{"formula": "vapor-phase elimination of atomic O from PdOBr to give PdBr", "xc": "r2SCAN-D4//ωB97X-D3(BJ)", "remark": "not checked against measurements", "ΔE_diss(0 K) [eV]": 3.21}
{"formula": "gas-phase dissociation GaMe3(AsH3) → GaMe2(AsH3) + CH3", "xc": "CCSD(T)//ωB97X-D3(BJ)", "remark": "not checked against measurements", "ΔE_diss(0 K) [eV]": 3.28}
{"formula": "vapor-phase RhF(NH2) splitting into neutral RhF and NH2 fragments", "xc": "PBE0-D3(BJ)//ωB97X-D3(BJ)", "remark": "not checked against measurements; a ground state's spin is unsure", "ΔE_diss(0 K) [eV]": 2.86}
{"formula": "vapor-phase elimination of atomic Br from C2F3Br to give C2F3", "case": "parent molecule: bromotrifluoroethylene", "xc": "B2GP-PLYP-D3(BJ)//ωB97X-D3(BJ)", "remark": "not checked against measurements", "ΔE_diss(0 K) [eV]": 3.45}
{"formula": "vapor-phase AlH2(PH3) splitting into neutral AlH2 and PH3 fragments", "xc": "B2GP-PLYP-D3(BJ)//ωB97X-D3(BJ)", "remark": "not checked against measurements", "ΔE_diss(0 K) [eV]": 0.57}
{"formula": "gas-phase dissociation Mo(MeCp) → Mo + MeCp", "xc": "PBE0-D3(BJ)//ωB97X-D3(BJ)", "remark": "not checked against measurements", "ΔE_diss(0 K) [eV]": 2.08}
{"formula": "vapor-phase elimination of atomic I from SiOI to give SiO", "xc": "r2SCAN-D4//ωB97X-D3(BJ)", "remark": "not checked against measurements", "ΔE_diss(0 K) [eV]": 0.93}
{"formula": "vapor-phase elimination of atomic F from SiFBrI2 to give SiBrI2", "xc": "CCSD(T)//ωB97X-D3(BJ)", "remark": "not checked against measurements", "ΔE_diss(0 K) [eV]": 6.26}
{"formula": "gas-phase dissociation ZrF(NMe2)2 → Zr(NMe2)2 + F", "xc": "r2SCAN-D4//ωB97X-D3(BJ)", "remark": "not checked against measurements; a ground state's spin is unsure", "ΔE_diss(0 K) [eV]": 6.95}
{"formula": "vapor-phase elimination of atomic F from CF3CN to give CF2CN", "case": "parent molecule: trifluoroacetonitrile", "xc": "r2SCAN-D4//ωB97X-D3(BJ)", "remark": "not checked against measurements", "ΔE_diss(0 K) [eV]": 4.78}
{"formula": "vapor-phase elimination of atomic Cl from SiCl(OH) to give Si(OH)", "xc": "r2SCAN-D4//ωB97X-D3(BJ)", "remark": "not checked against measurements", "ΔE_diss(0 K) [eV]": 4.62}
{"formula": "the gas-phase dissociation NbO2F → NbOF + O", "xc": "ωB97M-V//ωB97X-D3(BJ)", "remark": "not checked against measurements", "ΔE_diss(0 K) [eV]": 6.68}
{"formula": "gas-phase dissociation SnH3(NHMe) → SnH2(NHMe) + H", "xc": "ωB97M-V//ωB97X-D3(BJ)", "remark": "not checked against measurements", "ΔE_diss(0 K) [eV]": 3.05}
{"formula": "vapor-phase Fe(CO)3(N2) splitting into neutral Fe(CO)3 and N2 fragments", "xc": "ωB97M-V//ωB97X-D3(BJ)", "remark": "not checked against measurements", "ΔE_diss(0 K) [eV]": 0.59}
{"formula": "vapor-phase elimination of atomic Br from CHClBr2 to give CHClBr", "xc": "ωB97M-V//ωB97X-D3(BJ)", "remark": "not checked against measurements", "ΔE_diss(0 K) [eV]": 2.46}
{"formula": "vapor-phase elimination of atomic H from GeH2(NH3) to give GeH(NH3)", "xc": "ωB97M-V//ωB97X-D3(BJ)", "remark": "not checked against measurements", "ΔE_diss(0 K) [eV]": 3.01}
{"formula": "the gas-phase dissociation AlH2(AsH3) → AlH(AsH3) + H", "xc": "ωB97M-V//ωB97X-D3(BJ)", "remark": "not checked against measurements", "ΔE_diss(0 K) [eV]": 2.15}
{"formula": "gas-phase dissociation Ru(CO)4(NMe3) → Ru(CO)3(NMe3) + CO", "xc": "B2GP-PLYP-D3(BJ)//ωB97X-D3(BJ)", "remark": "not checked against measurements", "ΔE_diss(0 K) [eV]": 1.18}
{"formula": "gas-phase dissociation 1,4-C6H4(NH2)2 → C6H7N2 (SMILES [NH]c1ccc(N)cc1) + H", "case": "parent molecule: 1,4-diaminobenzene", "xc": "PBE0-D3(BJ)//ωB97X-D3(BJ)", "remark": "not checked against measurements", "ΔE_diss(0 K) [eV]": 3.52}
{"formula": "the gas-phase dissociation AlH2(OSiMe3) → AlH(OSiMe3) + H", "xc": "ωB97M-V//ωB97X-D3(BJ)", "remark": "not checked against measurements", "ΔE_diss(0 K) [eV]": 3.64}
{"formula": "vapor-phase elimination of atomic H from TaH2Cl to give TaHCl", "xc": "B2GP-PLYP-D3(BJ)//ωB97X-D3(BJ)", "remark": "not checked against measurements; a ground state's spin is unsure", "ΔE_diss(0 K) [eV]": 3.19}
{"formula": "the gas-phase dissociation CF3CH2I → CF3CH2 + I", "case": "parent molecule: 1,1,1-trifluoro-2-iodoethane", "xc": "CCSD(T)//ωB97X-D3(BJ)", "remark": "not checked against measurements", "ΔE_diss(0 K) [eV]": 2.29}
{"formula": "gas-phase dissociation AsCl2(SMe) → AsCl(SMe) + Cl", "xc": "r2SCAN-D4//ωB97X-D3(BJ)", "remark": "not checked against measurements", "ΔE_diss(0 K) [eV]": 3.18}
{"formula": "gas-phase dissociation tBuNH2 → (CH3)2CNH2 + CH3", "case": "parent molecule: tert-butylamine", "xc": "ωB97M-V//ωB97X-D3(BJ)", "remark": "not checked against measurements", "ΔE_diss(0 K) [eV]": 3.44}